DFT results

compound & system & method & mean Hf–O(phenolic) bond length [Å] & mean Hf–O(hydroxido) bond length [Å] & number of solute–outer water hydrogen bonds with the solute as donor & number of solute–outer water hydrogen bonds with the solute as acceptor \\
\hline
aqueous [Hf(C$_6$H$_5$O)(OH)$_5$]²⁻ ion & octahedral, singlet, ligand bound by 1 phenolic O; ligand, in any protonation state: phenolate & B3LYP-D4/C-PCM with 12 explicit outer waters & 2.104 & 2.118 & 3 & 11 \\